Computed values

When cubic Ga2Hg in Fm-3m is calculated with PBE, the atomic volume is 23.4 Å³ per atom. When tetragonal Al5Ta3 in P4/mmm is calculated with PW91, the density of states within about 0.2 eV of the Fermi energy is 0.438 states/eV per atom. We ran PBEsol on ZrSiSe in P4/nmm and found that its bulk modulus is 117 GPa. In the lab, ZrSiSe (P4/nmm) shows a bulk modulus of 80 GPa (tetragonal P4/nmm, 298 K, Birch-Murnaghan fit, B0' = 16, high-pressure synchrotron XRD). When antifluorite diiridium phosphide is calculated with PBE, the ΔEf is -0.40 eV/atom.